Calculated properties

Q: What does HSE06 give for a Ni-on-Ge substitution in rutile GeO2 (charge -1, spin 1/2, about D2h symmetry, nucleus: Ni with 6 O at 1.88 to 2.00 Å, part of the defect and with the most spin) (remark: transition-metal guests' couplings missed their lab check; the orbital term is left out, and may be large)?
A: The ⁶¹Ni anisotropic hyperfine interaction constant b (A_∥ = a + 2b) is -76.8 MHz.

Q: What does r2SCAN on HSE06 geometries give for a Ni-on-Si substitution in sinoite (Si2N2O) (charge -2, spin 1, about C1 symmetry, nucleus: Ni with 1 O at 1.88 Å and 3 N at 1.93 to 1.96 Å, part of the defect and with the most spin) (remark: transition-metal guests' couplings missed their lab check; the orbital term is left out, and may be large)?
A: The ⁶¹Ni anisotropic hyperfine interaction constant b (A_∥ = a + 2b) is 8.04 MHz.